compound	space group	system	functional	remark	result
4H-SiC	P63mc	interstitial P, 4H polytype, charge +3, no free-carrier scattering, 1e20 defects/cm³, averaged over directions	HSE06 (partly with r2SCAN force constants) + T-matrix and Boltzmann transport	the same calculation in r2SCAN missed its lab check on dopants that give free carriers; the defect's scattering is probably a little low; from a small supercell, whose images affect the defect strongly	phonon thermal conductivity at room temperature including only the defect's force-constant perturbation and not its mass 305 W/m-K
MgO	Fm-3m	interstitial Fe, charge +1, 3 unpaired electrons, no free-carrier scattering, 1e20 defects/cm³	HSE06 (partly with r2SCAN force constants) + T-matrix and Boltzmann transport	the same calculation in r2SCAN missed its lab check on dopants that give free carriers; the defect's scattering is probably a little low; leaves out scattering by the defect's spin or reorientation; rough, as an atom is too loosely held to be harmonic	phonon thermal conductivity at room temperature including only the defect's force-constant perturbation and not its mass 31.5 W/m-K
bixbyite indium(III) oxide	-	rhodium-on-indium substitution, In site with S6 symmetry, neutral charge state, defect concentration 1 × 10²⁰ cm⁻³	r2SCAN + T-matrix and Boltzmann transport	this method missed its lab check	κ_lat at room temperature with the defects modeled as pure mass disorder 13.4 W/m-K; κ_lat at room temperature with the defect modeled as a pure force-constant perturbation 13.0 W/m-K
wurtzite GaN	P63mc	interstitial O, neutral, 1e20 defects/cm³, averaged over directions	r2SCAN + T-matrix and Boltzmann transport	this method missed its lab check; rough, as an atom is too loosely held to be harmonic	lattice thermal conductivity at room temperature with a boundary scattering length of 20 nm 17.0 W/m-K; lattice thermal conductivity at room temperature with a boundary scattering length of 100 nm 37.2 W/m-K; lattice thermal conductivity at room temperature with a boundary scattering length of 1000 nm 62.6 W/m-K
indium gallium zinc oxide	R3m	tin-on-indium substitution, ordered model, q = +1, n_def = 1×10²⁰ cm⁻³, without phonon-carrier scattering	HSE06 (partly with r2SCAN force constants) + T-matrix and Boltzmann transport	the same calculation in r2SCAN missed its lab check on dopants that give free carriers; the defect's scattering is probably a little low; the real, disordered material conducts heat much less well	phonon thermal conductivity normal to the c-axis at room temperature 27.4 W/m-K; κ_L ∥ c at room temperature 19.3 W/m-K
beta-silicon nitride	P63/m	platinum-on-silicon substitution, orientational average, Pt in an off-center position, net defect charge -4, free-carrier scattering omitted	PBEsol (partly with r2SCAN force constants) + T-matrix and Boltzmann transport	the same calculation in r2SCAN missed its lab check on dopants that give free carriers; the defect's scattering is probably a little low; this method makes the pure crystal's conductivity far too high	lattice heat conductivity for 1 × 10¹⁷ defects per cubic centimetre at room temperature 162 W/m-K; 300 K lattice thermal conductivity at a defect density of 1E18 cm-3 151 W/m-K; κ_L at room temperature with 1 × 10¹⁹ defects/cm³ 103 W/m-K; κ_L at room temperature with 1 × 10²⁰ defects/cm³ 37.1 W/m-K
wurtzite BeO	P63mc	Si on Be's site, charge +2, no free-carrier scattering, 1e20 defects/cm³	HSE06 (partly with r2SCAN force constants) + T-matrix and Boltzmann transport	the same calculation in r2SCAN missed its lab check on dopants that give free carriers; the defect's scattering is probably a little low	phonon thermal conductivity normal to the c-axis at room temperature 206 W/m-K; κ_L ∥ c at room temperature 198 W/m-K
BN	F-43m	interstitial F, charge -1, no free-carrier scattering	PBEsol (partly with r2SCAN force constants) + T-matrix and Boltzmann transport	the same calculation in r2SCAN missed its lab check on dopants that give free carriers; the defect's scattering is probably a little low	lattice heat conductivity for 1 × 10¹⁷ defects per cubic centimetre at room temperature 866 W/m-K; 300 K lattice thermal conductivity at a defect density of 1E18 cm-3 845 W/m-K; κ_L at room temperature with 1 × 10¹⁹ defects/cm³ 707 W/m-K; κ_L at room temperature with 1 × 10²⁰ defects/cm³ 364 W/m-K; phononic thermal conductivity at room temperature with 1 × 10²¹ defects per cubic centimetre 135 W/m-K
zinc-blende gallium arsenide	F-43m	germanium-on-arsenic substitution, charge state -1, free-carrier scattering neglected	r2SCAN + T-matrix and Boltzmann transport	this method missed its lab check on dopants that give free carriers; the defect's scattering is probably a little low; the change in the bonds probably reaches beyond the atoms calculated	lattice heat conductivity for 1 × 10¹⁷ defects per cubic centimetre at room temperature 42.6 W/m-K; 300 K lattice thermal conductivity at a defect density of 1E18 cm-3 42.5 W/m-K; κ_L at room temperature with 1 × 10¹⁹ defects/cm³ 42.2 W/m-K; κ_L at room temperature with 1 × 10²⁰ defects/cm³ 39.7 W/m-K; phononic thermal conductivity at room temperature with 1 × 10²¹ defects per cubic centimetre 29.3 W/m-K
C	Fd-3m	Cr on C's site, neutral, 2 unpaired electrons, 1e20 defects/cm³	PBEsol (partly with r2SCAN force constants) + T-matrix and Boltzmann transport	the same calculation in r2SCAN missed its lab check; leaves out scattering by the defect's spin or reorientation; from a small supercell, whose images affect the defect strongly	κ_lat at room temperature with the defects modeled as pure mass disorder 707 W/m-K; κ_lat at room temperature with the defect modeled as a pure force-constant perturbation 736 W/m-K
alpha-aluminum oxide	R-3c	silicon-on-aluminum substitution, defects of charge -1 at 1×10²⁰ cm⁻³, no scattering by free electrons or holes, mean over crystal directions	HSE06 (partly with r2SCAN force constants) + T-matrix and Boltzmann transport	the same calculation in r2SCAN missed its lab check on dopants that give free carriers; the defect's scattering is probably a little low	lattice thermal conductivity at room temperature with a boundary scattering length of 20 nm 10.2 W/m-K; lattice thermal conductivity at room temperature with a boundary scattering length of 100 nm 15.5 W/m-K; lattice thermal conductivity at room temperature with a boundary scattering length of 1000 nm 22.4 W/m-K
zinc-blende indium phosphide	F-43m	lanthanum-on-indium substitution, charge-neutral	HSE06 (partly with r2SCAN force constants) + T-matrix and Boltzmann transport	the same calculation in r2SCAN missed its lab check; from a small supercell, whose images affect the defect strongly	lattice heat conductivity for 1 × 10¹⁷ defects per cubic centimetre at room temperature 70.0 W/m-K; 300 K lattice thermal conductivity at a defect density of 1E18 cm-3 61.2 W/m-K; κ_L at room temperature with 1 × 10¹⁹ defects/cm³ 42.4 W/m-K; κ_L at room temperature with 1 × 10²⁰ defects/cm³ 23.5 W/m-K; phononic thermal conductivity at room temperature with 1 × 10²¹ defects per cubic centimetre 9.72 W/m-K
2H-aluminum nitride	-	nickel interstitial, charge state 0, defect concentration 1×10²⁰ cm⁻³, orientational average	HSE06 (partly with r2SCAN force constants) + T-matrix and Boltzmann transport	the same calculation in r2SCAN missed its lab check	lattice thermal conductivity at room temperature with a boundary scattering length of 20 nm 28.6 W/m-K; lattice thermal conductivity at room temperature with a boundary scattering length of 100 nm 59.2 W/m-K; lattice thermal conductivity at room temperature with a boundary scattering length of 1000 nm 96.8 W/m-K
zinc-blende aluminum antimonide	-	carbon-on-antimony substitution, charge state -1, free-carrier scattering neglected, defect concentration 1 × 10²⁰ cm⁻³	PBEsol (partly with r2SCAN force constants) + T-matrix and Boltzmann transport	the same calculation in r2SCAN missed its lab check on dopants that give free carriers; the defect's scattering is probably a little low	lattice thermal conductivity at room temperature with a boundary scattering length of 20 nm 3.16 W/m-K; lattice thermal conductivity at room temperature with a boundary scattering length of 100 nm 6.02 W/m-K; lattice thermal conductivity at room temperature with a boundary scattering length of 1000 nm 12.0 W/m-K
α-gallium(III) oxide	-	magnesium-on-gallium substitution, defects of charge -1 at 1×10²⁰ cm⁻³, no scattering by free electrons or holes, mean over crystal directions	r2SCAN + T-matrix and Boltzmann transport	this method missed its lab check on dopants that give free carriers; the defect's scattering is probably a little low	lattice thermal conductivity at room temperature with a boundary scattering length of 20 nm 5.74 W/m-K; lattice thermal conductivity at room temperature with a boundary scattering length of 100 nm 8.94 W/m-K; lattice thermal conductivity at room temperature with a boundary scattering length of 1000 nm 13.3 W/m-K
monoclinic zirconium dioxide	P21/c	boron-on-zirconium substitution, 1E20 defects/cm3 of charge -1, B shifted off its lattice site (interstitial-like, adjacent vacancy), no phonon scattering by carriers, direction-averaged	HSE06 (partly with r2SCAN force constants) + T-matrix and Boltzmann transport	the same calculation in r2SCAN missed its lab check on dopants that give free carriers; the host's anharmonic force constants fit less well than usual	κ_lat at room temperature with the defects modeled as pure mass disorder 10.7 W/m-K
zinc-blende GeSi	F-43m	Ga on Si's site, ordered model, charge -1, no free-carrier scattering, 1e20 defects/cm³	HSE06 (partly with r2SCAN force constants) + T-matrix and Boltzmann transport	the same calculation in r2SCAN missed its lab check on dopants that give free carriers; the real, disordered material conducts heat much less well	lattice thermal conductivity at room temperature with a boundary scattering length of 20 nm 8.92 W/m-K; lattice thermal conductivity at room temperature with a boundary scattering length of 100 nm 20.2 W/m-K; lattice thermal conductivity at room temperature with a boundary scattering length of 1000 nm 40.8 W/m-K
zinc-blende aluminum arsenide	-	boron-on-arsenic substitution, charge state -2, free-carrier scattering neglected, defect concentration 1 × 10²⁰ cm⁻³	HSE06 (partly with r2SCAN force constants) + T-matrix and Boltzmann transport	the same calculation in r2SCAN missed its lab check on dopants that give free carriers	κ_lat at room temperature with the defects modeled as pure mass disorder 58.3 W/m-K
zinc-blende indium arsenide	-	carbon-on-arsenic substitution, charge state -1, free-carrier scattering neglected	r2SCAN + T-matrix and Boltzmann transport	this method missed its lab check on dopants that give free carriers; the defect's scattering is probably a little low; the host's gap nearly or wholly closes in this functional	lattice heat conductivity for 1 × 10¹⁷ defects per cubic centimetre at room temperature 24.2 W/m-K; 300 K lattice thermal conductivity at a defect density of 1E18 cm-3 24.1 W/m-K; κ_L at room temperature with 1 × 10¹⁹ defects/cm³ 23.1 W/m-K; κ_L at room temperature with 1 × 10²⁰ defects/cm³ 17.9 W/m-K; phononic thermal conductivity at room temperature with 1 × 10²¹ defects per cubic centimetre 9.06 W/m-K
diamond cubic silicon	-	sulfur at a substitutional site, charge state +2, free-carrier scattering neglected, defect concentration 1 × 10²⁰ cm⁻³	PBEsol (partly with r2SCAN force constants) + T-matrix and Boltzmann transport	the same calculation in r2SCAN missed its lab check on dopants that give free carriers; from a small supercell, whose images affect the defect strongly	lattice thermal conductivity at room temperature with a boundary scattering length of 20 nm 13.3 W/m-K; lattice thermal conductivity at room temperature with a boundary scattering length of 100 nm 28.6 W/m-K; lattice thermal conductivity at room temperature with a boundary scattering length of 1000 nm 55.0 W/m-K
B4 zinc oxide	-	hydrogen interstitial, defects of charge +1 at 1×10²⁰ cm⁻³, no scattering by free electrons or holes, mean over crystal directions	HSE06 (partly with r2SCAN force constants) + T-matrix and Boltzmann transport	the same calculation in r2SCAN missed its lab check on dopants that give free carriers; the defect's scattering is probably a little low; rough, as an atom is too loosely held to be harmonic	phonon thermal conductivity at room temperature including only the defect's force-constant perturbation and not its mass 31.6 W/m-K